At the r²SCAN level, an O atom (bonded to 2 In and 1 Ga; to 1 In, 1 Ga and 1 Zn without the defect; 3.72 Å from the defect) at an O vacancy (charge 0; the missing O was bonded to 2 In and 1 Zn; nearest metals In at 1.8 Å, In at 1.9 Å, Zn at 2.0 Å, Ga at 3.0 Å and Zn at 3.4 Å) in amorphous InGaZnO4 generated with a cooling rate of 3 K/ps (remark: such values missed their lab check; a learned potential made the glass) shows a ¹⁷O NMR quadrupolar coupling parameter C_Q of 5.16 MHz and an electric field gradient asymmetry parameter of 0.41.
According to HSE06 on r2SCAN geometries, an O atom (bonded to 3 In and 1 Zn at 2.00 to 2.20 Å) in In-Ga-Zn oxide (amorphous, 3:1:1 metal atomic ratio) (pristine, quenched model 3) (remark: such values missed their lab check; a learned potential made the glass) has a ¹⁷O NMR quadrupolar coupling parameter C_Q of 2.26 MHz.
According to LAK on r2SCAN geometries, an O atom (bonded to 1 In and 2 Ga; 3.07 Å from the defect) at an O vacancy (charge 0; the missing O was bonded to 1 In and 2 Ga; nearest metals In at 1.6 Å, Ga at 1.7 Å, Ga at 2.1 Å, Ga at 3.5 Å and Ga at 3.7 Å) in In-Ga-Zn oxide (amorphous, 1:2:1 metal atomic ratio) (remark: such values missed their lab check; a learned potential made the glass) has a ¹⁷O NMR quadrupolar coupling parameter C_Q of 4.30 MHz.
At the r²SCAN level, an O atom (bonded to 3 In at 2.06 to 2.18 Å) in amorphous-phase In2O3 (pristine, quenched model 3) (remark: such values missed their lab check; a learned potential made the glass) shows a ¹⁷O NMR quadrupolar coupling parameter C_Q of 2.90 MHz and an electric field gradient asymmetry parameter of 0.60.
According to LAK on r2SCAN geometries, an O atom (bonded to 1 In, 1 Ga and 2 Zn; 3.52 Å from the defect) at interstitial H (charge +1; as a hydroxyl; nearest metals Zn at 2.3 Å, Zn at 2.5 Å, Zn at 2.5 Å, In at 2.6 Å and In at 2.7 Å) in amorphous In-Ga-Zn oxide (In:Ga:Zn = 3:1:2) (remark: such values missed their lab check; a learned potential made the glass; the sign means little, as η is near 1) has a ¹⁷O NMR quadrupolar coupling parameter C_Q of -2.49 MHz.
According to HSE06 on r2SCAN geometries, an O atom (bonded to 2 Ga and 2 Zn; 3.39 Å from the defect) at interstitial H (charge -1; as a hydroxyl; nearest metals Ga at 2.4 Å, Ga at 2.7 Å, In at 2.7 Å, Ga at 2.8 Å and Ga at 3.1 Å) in In-Ga-Zn oxide (amorphous, 2:1:1 metal atomic ratio) (remark: such values missed their lab check; a learned potential made the glass; the structure isn't a minimum in HSE06; it may ionize in a larger cell; metals trap two of the electrons, and in HSE06 such forms are almost never as stable as charge +1; the sign means little, as η is near 1) has a ¹⁷O NMR quadrupolar coupling parameter C_Q of 2.42 MHz.
At the HSE06 on r2SCAN geometries level, an O atom (bonded to 2 Ga and 1 Zn; 3.99 Å from the defect) at an O vacancy holding one H (charge +1; as H on metal; the missing O was bonded to 3 Ga; nearest metals Ga at 1.7 Å, Ga at 1.9 Å, Ga at 2.0 Å, Zn at 3.5 Å and Zn at 3.5 Å) in In-Ga-Zn oxide (amorphous, 1:3:2 metal atomic ratio) (remark: such values missed their lab check; a learned potential made the glass) shows a ¹⁷O NMR quadrupolar coupling parameter C_Q of 5.72 MHz.
At the LAK on r2SCAN geometries level, an O atom (bonded to 1 In and 2 Ga; 3.89 Å from the defect) at interstitial H (charge +1; as a hydroxyl; nearest metals Zn at 2.5 Å, Zn at 2.5 Å, In at 2.5 Å, Ga at 2.8 Å and Ga at 2.8 Å) in In-Ga-Zn oxide (amorphous, 4:2:3 metal atomic ratio) (remark: such values missed their lab check; a learned potential made the glass) shows a ¹⁷O NMR quadrupolar coupling parameter C_Q of 4.17 MHz.
At the LAK on r2SCAN geometries level, an O atom (bonded to 1 In and 2 Ga; 3.64 Å from the defect) at interstitial H (charge -1; as a hydroxyl; nearest metals Zn at 2.3 Å, Ga at 2.5 Å, In at 2.7 Å, In at 2.7 Å and In at 2.7 Å) in In-Ga-Zn oxide (amorphous, 3:2:1 metal atomic ratio) (remark: such values missed their lab check; a learned potential made the glass; it may ionize in a larger cell; metals trap two of the electrons, and in HSE06 such forms are almost never as stable as charge +1; includes a lasting rearrangement of the glass) shows a ¹⁷O NMR quadrupolar coupling parameter C_Q of 3.17 MHz.
According to HSE06 on r2SCAN geometries, an O atom (bonded to 4 Zn; 3.09 Å from the defect) at an O vacancy holding one H (charge +1; as H on metal; the missing O was bonded to 2 In and 2 Zn; nearest metals In at 1.9 Å, Zn at 2.5 Å, In at 2.6 Å, Zn at 3.0 Å and Zn at 3.4 Å) in In-Ga-Zn oxide (amorphous, 1:1:2 metal atomic ratio) (remark: such values missed their lab check; a learned potential made the glass; the sign means little, as η is near 1) has a ¹⁷O NMR quadrupolar coupling parameter C_Q of -2.39 MHz.
According to r²SCAN, an O atom (bonded to 4 In; 2.87 Å from the defect) at an O vacancy (charge +2; the missing O was bonded to 3 In and 1 Zn; nearest metals Zn at 2.1 Å, In at 2.4 Å, In at 2.7 Å, In at 2.8 Å and Ga at 3.2 Å) in In-Ga-Zn oxide (amorphous, 4:1:1 metal atomic ratio) (remark: such values missed their lab check; a learned potential made the glass; includes a lasting rearrangement of the glass) has a ¹⁷O NMR quadrupolar coupling parameter C_Q of -2.90 MHz and an electric field gradient asymmetry parameter of 0.80.